First-principles data

We ran HSE06 on a cubic Ca3Cu4Ga4(001) slab (I-43m, No. 217) (film 11.1 angstroms in thickness) and found that its computed band gap is 0.0 eV.
We ran r²SCAN on tetragonal Ba2Pd3AuSn4 (P-4m2, No. 115) and found that its lattice constant a is 4.781 Å and its c is 10.89 Å.
When the point defect Ga_Sb^{0} (site 3 of 8) in monoclinic ordered Ga0.125Al0.875Sb (Cm, No. 8) (pure-element reservoirs, 32-atom supercell) is calculated with PBEsol (remark: doubtful: it relaxed to a cell whose proportions differ from the given one's by over 8%), the energy of formation is 1.7 eV.
We ran HSE06 on the (100) surface of Ti7Rh (Immm) (7.7 Å film) (remark: doubtful: it includes the strain energy of another functional's geometry) and found that its surface energy per unit area is 2.1 J/m².